Formula  Symmetry  Case  Theory  Remark  Y 3d core-level shift relative to the same site in the perfect crystal [eV]  Y 3d BE shift referenced to the mean over Y sites in the pristine host [eV]  Initial-state component of the yttrium 3d XPS chemical shift, referenced to the same crystallographic site in the defect-free host [eV]  Final-state contribution to the Y 3d core-level shift relative to the same site in the perfect crystal [eV]
cubic Y<sub>2</sub>O<sub>3</sub>  Ia-3, cubic  Ti<sub>Y</sub>, charge +1, on the Y site with 6 O at 2.28 Å, atom: Y with 6 O at 2.24 to 2.37 Å, 3.5 Å from the defect  r2SCAN ΔSCF  such values missed their lab check, which had only other elements  0.37  0.35  0.40  -0.03